First-principles data

Formula; Symmetry; Theory; Atomic volume [Å^3/atom]
Sc3Bi2Te; P-3m1; HSE12; 26.2